Computed values

Crystal & Case & Functional & Remark & Length of the activated jump [Å] & Maximum net displacement of a glass atom in the jump over the barrier [Å] & Single-hop migration barrier from the shallower site (coarser settings) [eV] & Migration energy E$_m$ for that individual jump from its deeper side, computed with coarser settings [eV] \\
\hline
SiOₓ (amorphous, x = 1.75, cell formula Si$_{40}$O$_{70}$) & one HF molecule, at one cell's bottleneck, in a ring of 8 Si and 7 O atoms, centred 2.48 Å from the nearest atom of the undisturbed glass, closest contact H to O 1.66 Å & r²SCAN+rVV10 & the glass is a bond-switching model & 3.0 & 0.1 & 0.14 & 0.16 \\
Si-rich a-SiN:H with 13 at.% H (Si$_{52}$N$_{56}$H$_{16}$ model) & one Ar atom, at one cell's bottleneck, in a ring of 6 Si and 5 N atoms, centred 0.92 Å from the nearest atom of the undisturbed glass, closest contact Ar to N 2.52 Å & r²SCAN+rVV10 & the glass is a bond-switching model; bonds of the glass change & 4.4 & 1.2 & 0.48 & 2.82 \\
amorphous GeS2 & one Ne atom, at one cell's bottleneck, centred 2.5 Å from the nearest atom of the undisturbed glass, closest contact Ne to S 2.80 Å & r²SCAN+rVV10 & a learned potential made the glass; the top is approximate, as no saddle converged & 3.8 & 0.4 & 0.14 & 0.36 \\
TiSi$_2$O$_6$ in non-crystalline form & one NO molecule, at one cell's bottleneck, in a ring of 2 Ti, 4 Si and 6 O atoms, centred 1.88 Å from the nearest atom of the undisturbed glass, closest contact N to O 2.46 Å & r²SCAN+rVV10 & a learned potential made the glass; the search can miss sites where the gas takes an electron or reacts & 5.9 & 0.4 & 0.28 & 1.03 \\
Ta$_2$O$_5$ in non-crystalline form & one He atom, at one cell's bottleneck, in a ring of 6 Ta and 6 O atoms, centred 1.73 Å from the nearest atom of the undisturbed glass, closest contact He to O 2.09 Å & r²SCAN+rVV10 & a learned potential made the glass & 3.8 & 0.2 & 0.14 & 0.73 \\
GeSe$_2$ in non-crystalline form & one HF molecule, at one supercell's bottleneck, with a closest H–Se contact of 2.05 Å and its centre 2.07 Å from the nearest atom of the empty host & r²SCAN+rVV10 & a learned potential made the glass; a lower path may be missing & 4.4 & 0.5 & 0.36 & 0.58 \\
WO$_3$ in non-crystalline form & one H2 molecule, at one supercell's bottleneck, with a closest H–O contact of 3.07 Å and its centre 3.05 Å from the nearest atom of the empty host & r²SCAN+rVV10 & a learned potential made the glass; its cells are open ones, with large voids; a lower path may be missing; the top is approximate, as no saddle converged & 2.0 & 0.0 & 0.01 & 0.04 \\
amorphous SiBCN with 8 at.% H (Si$_{28}$B$_{24}$N$_{54}$C$_8$H$_{10}$ model) & one NO molecule, at one cell's bottleneck, in a ring of 8 Si, 3 B and 11 N atoms, centred 1.95 Å from the nearest atom of the undisturbed glass, closest contact O to H 2.00 Å & r²SCAN+rVV10 & the glass is a bond-switching model; the search can miss sites where the gas takes an electron or reacts; for the intact gas, which may also react with the glass & 6.1 & 0.1 & 1.08 & 1.19 \\
Si$_{28}$B$_6$P$_4$O$_{75}$ model of BPSG with three B and two P for every 14 Si & one HF molecule, at one cell's bottleneck, in a ring of 7 Si, 1 B, 3 P and 11 O atoms, centred 2.33 Å from the nearest atom of the undisturbed glass, closest contact H to O 1.65 Å & r²SCAN+rVV10 & the glass is a bond-switching model; for the intact gas, which may also react with the glass & 5.1 & 0.6 & 0.32 & 0.62 \\
Si$_{30}$B$_8$O$_{72}$ glass (a borosilicate with cation ratio B:Si = 4:15) & one He atom, at one cell's bottleneck, in a ring of 8 Si, 2 B and 10 O atoms, centred 1.99 Å from the nearest atom of the undisturbed glass, closest contact He to O 2.23 Å & r²SCAN+rVV10 & the glass is a bond-switching model & 5.1 & 0.1 & 0.31 & 0.42 \\
Y$_2$Si$_2$O$_7$ in non-crystalline form & one triplet O2 molecule, at one cell's bottleneck, in a ring of 2 Y, 4 Si and 6 O atoms, centred 1.34 Å from the nearest atom of the undisturbed glass, closest contact O to O 2.39 Å & r²SCAN+rVV10 & a learned potential made the glass; bonds of the glass change; the search can miss sites where the gas takes an electron or reacts; a lower path may be missing & 2.0 & 1.3 & 0.03 & 0.97 \\
Hf$_2$Si$_2$O$_5$N$_2$ in non-crystalline form & one He atom, at one cell's bottleneck, in a ring of 2 Hf, 6 Si, 1 N and 7 O atoms, centred 1.97 Å from the nearest atom of the undisturbed glass, closest contact He to O 2.19 Å & r²SCAN+rVV10 & a learned potential made the glass & 3.3 & 0.2 & 0.02 & 0.63 \\